Computed values

Compound & Case & Functional & Si-N Wiberg bond order (bond to the leaving group) & Intrinsic atomic orbital charge on the central Si [e] & Intrinsic atomic orbital charge on the leaving N [e] & Si-O Wiberg bond order (new bond) \\
\hline
the second intermediate in the aqueous cleavage of the Si-N bond of SiF3-NHSiH3 (a cluster model of silicon nitride) by water (helped by H2SO4) & 3 further explicit waters, etchant at 1 mol/L, its parts already together, associative path; at this point: adduct & ωB97M-V/SMD//B3LYP-D4 & 0.57 & 2.03 & -0.98 & 0.48 \\